Relaxed structures from a DFT study of an adlayer of Al(CH3) on Al/Cu-terminated η2-CuAl(001) (axes b < c < a)

They can include metastable forms and reference structures, such as a clean host or a free molecule. Learned potentials proposed many of the starting structures, and made any amorphous part.

A slab (Al74C14Cu55H42), relaxed in rev-vdW-DF2 with the first 80 atoms held:
185
Lattice="11.861 0 0 -5.7262 10.3872 0 0 0 30" pbc="T T F"
Al 3.222 1.439 6
Cu 5.719 1.651 6.026
Al -0.295 3.516 6
Cu 2.202 3.728 6.026
Al 8.048 5.594 6
Cu -1.315 5.806 6.026
Al 4.531 7.671 6
Cu 7.028 7.883 6.026
Al 1.013 9.749 6
Cu 3.511 9.961 6.026
Al 8.217 1.863 6.053
Al 4.699 3.94 6.053
Al 1.182 6.018 6.053
Al -2.335 8.095 6.053
Al 6.008 10.173 6.053
Cu 1.074 1.818 7.314
Cu 9.417 3.895 7.314
Cu 5.9 5.973 7.314
Cu 2.382 8.05 7.314
Cu -1.135 10.128 7.314
Cu 10.333 1.429 7.399
Cu 6.815 3.507 7.399
Cu 3.298 5.584 7.399
Cu -0.219 7.662 7.399
Cu -3.737 9.739 7.399
Al 5.745 1.694 8.638
Al 2.228 3.772 8.638
Al -1.29 5.849 8.638
Al 7.054 7.926 8.638
Al 3.536 10.004 8.638
Al 2.954 0.985 8.86
Al -0.563 3.063 8.86
Al 7.78 5.14 8.86
Al 4.263 7.217 8.86
Al 0.745 9.295 8.86
Al 0.163 0.276 9.083
Al 8.507 2.353 9.083
Al 4.989 4.431 9.083
Al 1.472 6.508 9.083
Al -2.046 8.586 9.083
Cu 7.436 0.541 10.321
Cu 3.919 2.618 10.321
Cu 0.401 4.696 10.321
Cu -3.116 6.773 10.321
Cu 5.227 8.851 10.321
Cu 4.834 0.152 10.406
Cu 1.317 2.229 10.406
Cu -2.201 4.307 10.406
Cu 6.143 6.384 10.406
Cu 2.625 8.462 10.406
Al 9.552 0.107 11.668
Cu 0.189 0.319 11.694
Al 2.686 0.531 11.72
Al 6.035 2.185 11.668
Cu 8.532 2.397 11.694
Al -0.832 2.608 11.72
Al 2.517 4.262 11.668
Cu 5.015 4.474 11.694
Al 7.512 4.686 11.72
Al -1 6.34 11.668
Cu 1.497 6.551 11.694
Al 3.995 6.763 11.72
Al -4.518 8.417 11.668
Cu -2.02 8.629 11.694
Al 0.477 8.841 11.72
Cu 7.404 0.486 12.982
Cu 3.886 2.564 12.982
Cu 0.369 4.641 12.982
Cu -3.148 6.718 12.982
Cu 5.195 8.796 12.982
Cu 4.802 0.097 13.067
Cu 1.284 2.175 13.067
Cu -2.233 4.252 13.067
Cu 6.111 6.33 13.067
Cu 2.593 8.407 13.067
Al 0.214 0.362 14.305
Al 8.557 2.44 14.305
Al 5.04 4.517 14.305
Al 1.523 6.595 14.305
Al -1.995 8.672 14.305
Al 5.784 1.756 14.529
Al 2.263 3.854 14.491
Al -1.264 5.908 14.527
Al 7.128 7.991 14.524
Al 3.51 10.021 14.543
Al 4.353 7.169 14.713
Al 0.717 9.405 14.734
Al 2.972 1.048 14.825
Al -0.529 3.129 14.827
Al 7.81 5.225 14.853
Cu 10.218 1.31 15.933
Cu 4.116 2.974 16.046
Cu 6.773 3.386 16.049
Cu 0.577 5.052 16.021
Cu -0.233 7.564 16.048
Cu 5.357 9.096 15.973
Cu 7.598 0.904 16.126
Cu 3.18 5.472 16.119
Cu -2.836 7.123 16.14
Cu -3.788 9.629 16.113
Al 2.312 7.842 16.5
Al -1.491 9.448 17.127
Al 1.94 3.413 17.228
Al 5.277 4.863 17.336
Al -1.601 5.189 17.262
Al 0.187 0.553 17.402
Al 6.938 7.696 17.353
Al 5.587 1.593 17.54
Al 8.767 2.731 17.507
Cu 3.041 1.213 17.641
Al 3.551 10.062 17.585
Cu -0.593 2.892 17.711
Cu 7.818 5.315 17.677
Cu 4.412 7.314 17.701
Cu 0.936 9.482 17.745
Al 0.258 7.1 18.401
Al 2.736 5.609 18.64
H -2.098 7.191 18.944
Al -3.692 9.652 18.889
Al 6.735 3.514 19.239
Al 5.411 9.155 19.23
Al 7.544 0.853 19.32
Al 1.254 1.961 19.319
Al 0.208 4.618 19.305
Al 6.073 6.305 19.397
Al 2.591 8.203 19.384
C -1.358 7.373 19.747
Al 4.345 1.022 19.842
H 3.749 3.646 19.88
Al 9.862 2.993 19.96
Al 8.799 5.363 20.122
C 3.415 4.632 20.24
Al -0.194 9.139 20.212
H -1.138 6.489 20.358
H -1.881 8.049 20.44
H 4.256 5.103 20.756
C -3.649 9.191 20.842
H 2.626 4.475 20.983
H -3.656 8.101 20.95
H 11.442 0.357 21.129
C 5.114 9.832 21.068
C 6.665 3.603 21.249
H 4.073 10.134 21.179
C 7.614 0.503 21.287
C 1.26 1.996 21.297
C 0.319 5.076 21.282
C 5.81 6.691 21.333
C 2.662 7.71 21.335
H 0.898 6.004 21.352
H 2.937 6.654 21.427
H -4.532 9.563 21.362
H -2.775 9.584 21.376
H 5.621 3.796 21.517
H 4.815 7.11 21.459
H 2.159 9.869 21.555
H 1.548 1.026 21.707
H 8.379 1.153 21.714
H 0.275 2.249 21.685
H 6.94 2.631 21.657
H 1.974 2.734 21.669
H 6.53 7.425 21.699
H 6.675 0.728 21.795
C 4.22 1.613 21.766
H 7.277 4.345 21.771
H -0.652 5.249 21.758
H 1.68 7.82 21.799
C 9.956 2.633 21.946
H 3.921 2.654 21.924
H 0.833 4.318 21.879
H 3.368 8.305 21.925
H 5.381 9.177 21.905
H 5.88 5.794 21.955
C -2.997 5.965 22.064
H -2.306 6.799 22.243
C -0.298 8.754 22.197
H 3.507 0.97 22.297
H 5.19 1.475 22.258
H 10.23 1.629 22.289
H 8.975 2.887 22.373
H -1.189 3.346 22.377
H -0.266 7.675 22.413
H 7.906 6.239 22.515
H -2.615 5.103 22.633
H -1.275 9.117 22.559
H 0.463 9.245 22.814

A slab (Al60Cu55), relaxed in rev-vdW-DF2 with the first 80 atoms held:
115
Lattice="11.861 0 0 -5.7262 10.3872 0 0 0 30" pbc="T T F"
Al 3.222 1.439 6
Cu 5.719 1.651 6.026
Al -0.295 3.516 6
Cu 2.202 3.728 6.026
Al 8.048 5.594 6
Cu -1.315 5.806 6.026
Al 4.531 7.671 6
Cu 7.028 7.883 6.026
Al 1.013 9.749 6
Cu 3.511 9.961 6.026
Al 8.217 1.863 6.053
Al 4.699 3.94 6.053
Al 1.182 6.018 6.053
Al -2.335 8.095 6.053
Al 6.008 10.173 6.053
Cu 1.074 1.818 7.314
Cu 9.417 3.895 7.314
Cu 5.9 5.973 7.314
Cu 2.382 8.05 7.314
Cu -1.135 10.128 7.314
Cu 10.333 1.429 7.399
Cu 6.815 3.507 7.399
Cu 3.298 5.584 7.399
Cu -0.219 7.662 7.399
Cu -3.737 9.739 7.399
Al 5.745 1.694 8.638
Al 2.228 3.772 8.638
Al -1.29 5.849 8.638
Al 7.054 7.926 8.638
Al 3.536 10.004 8.638
Al 2.954 0.985 8.86
Al -0.563 3.063 8.86
Al 7.78 5.14 8.86
Al 4.263 7.217 8.86
Al 0.745 9.295 8.86
Al 0.163 0.276 9.083
Al 8.507 2.353 9.083
Al 4.989 4.431 9.083
Al 1.472 6.508 9.083
Al -2.046 8.586 9.083
Cu 7.436 0.541 10.321
Cu 3.919 2.618 10.321
Cu 0.401 4.696 10.321
Cu -3.116 6.773 10.321
Cu 5.227 8.851 10.321
Cu 4.834 0.152 10.406
Cu 1.317 2.229 10.406
Cu -2.201 4.307 10.406
Cu 6.143 6.384 10.406
Cu 2.625 8.462 10.406
Al 9.552 0.107 11.668
Cu 0.189 0.319 11.694
Al 2.686 0.531 11.72
Al 6.035 2.185 11.668
Cu 8.532 2.397 11.694
Al -0.832 2.608 11.72
Al 2.517 4.262 11.668
Cu 5.015 4.474 11.694
Al 7.512 4.686 11.72
Al -1 6.34 11.668
Cu 1.497 6.551 11.694
Al 3.995 6.763 11.72
Al -4.518 8.417 11.668
Cu -2.02 8.629 11.694
Al 0.477 8.841 11.72
Cu 7.404 0.486 12.982
Cu 3.886 2.564 12.982
Cu 0.369 4.641 12.982
Cu -3.148 6.718 12.982
Cu 5.195 8.796 12.982
Cu 4.802 0.097 13.067
Cu 1.284 2.175 13.067
Cu -2.233 4.252 13.067
Cu 6.111 6.33 13.067
Cu 2.593 8.407 13.067
Al 0.214 0.362 14.305
Al 8.557 2.44 14.305
Al 5.04 4.517 14.305
Al 1.523 6.595 14.305
Al -1.995 8.672 14.305
Al 5.784 1.761 14.534
Al 2.267 3.838 14.534
Al -1.25 5.916 14.534
Al 7.093 7.993 14.534
Al 3.576 10.071 14.534
Al 2.986 1.04 14.76
Al -0.531 3.117 14.76
Al 7.812 5.195 14.76
Al 4.294 7.272 14.76
Al 0.778 9.349 14.76
Cu 10.254 1.296 16.074
Cu 6.736 3.374 16.075
Cu 3.22 5.45 16.075
Cu -0.299 7.528 16.075
Cu -3.815 9.605 16.075
Cu 7.699 0.987 16.183
Cu 4.181 3.064 16.183
Cu 0.665 5.142 16.185
Cu -2.853 7.218 16.183
Cu 5.491 9.296 16.183
Al 0.593 1.004 17.122
Al 8.936 3.081 17.122
Al 5.419 5.159 17.122
Al 1.902 7.236 17.122
Al -1.616 9.314 17.122
Cu 3.052 1.15 17.268
Al 5.522 1.317 17.313
Cu -0.466 3.227 17.268
Al 2.004 3.393 17.313
Cu 7.878 5.305 17.267
Al -1.513 5.471 17.313
Cu 4.361 7.382 17.268
Al 6.831 7.549 17.313
Cu 0.842 9.46 17.268
Al 3.313 9.626 17.312
